PET-OMat-S+D3(BJ) (machine-learned potential) gives a freestanding sheet of zirconium disulphide (two monolayers stacked with a 180° twist, sulfur above deeper-lying sulfur) a binding energy of the two layers of 0.370 J/m².